DFT results

DFT-r2SCAN run on Pd2Pt7 (P-31m) finished: E_form = -0.02 eV atom⁻¹
DFT-r2SCAN run on CaPtSi (P2_13) finished: imaginary part of the interband dielectric function at 3 eV = 10, imaginary part of the interband dielectric function at 5 eV = 5.4
DFT-r2SCAN run on Sr2Mg2Zn15 (R-3m) finished: E_form = -0.19 eV atom⁻¹
DFT-r2SCAN run on La2Rh6As3 (P-62m) finished: atomic volume = 18.1 A^3/atom
DFT-r2SCAN run on Ta3AlC (Cmcm) finished: plasma frequency = 3.60 eV, √⟨v_F²⟩ = 4.65 ×10⁵ m/s, product of electrical resistivity ρ and carrier mean free path λ = 18.7 ×10⁻¹⁶ Ω m², minimum plasma frequency = 2.35 eV, largest principal plasma frequency = 4.09 eV, product of bulk resistivity and mean free path (ρ_0λ) along the optimal axis = 14.4 ×10⁻¹⁶ Ω m²
r2SCAN+rVV10 run on C13H7ClF3NO2S (P-1) finished: conduction-band effective mass = 7.10 m₀
DFT-r2SCAN run on ScTiFeSi2 (C2/m) finished: electric field gradient (EFG) V_zz at scandium nuclei = -1.55 ×10²¹ V/m², scandium electric field gradient (EFG) asymmetry parameter = 0.14, magnitude of e²qQ/h at the Sc site = 8.25 MHz, maximum scandium nuclear quadrupole resonance (NQR) frequency = 1.76 MHz, electric field gradient (EFG) V_zz at titanium nuclei = -3.59 ×10²¹ V/m², titanium electric field gradient (EFG) asymmetry parameter = 0.79
DFT-r2SCAN run on TiNi12Sn3 (P4/mmm) finished: volume-normalized absorption cross section of a small nanosphere in water (400–700 nm) = 16 μm²/μm³, volume-normalized absorption cross section of a small nanosphere in water (700–1350 nm) = 2.8 μm²/μm³